Computed values

| compound | space group | system | method | result |
|---|---|---|---|---|
| monoclinic NbSe<sub>2</sub>I<sub>2</sub> | C2/m, monoclinic | sheet, 2 layers | rev-vdW-DF2 | electron affinity 4.35 eV |
| Ti2Ni9Sb | P4/mmm | neutral B interstitial, 48-atom cell, from the pure elements | r2SCAN meta-GGA | defect formation enthalpy ΔH<sub>f</sub> 0.18 eV |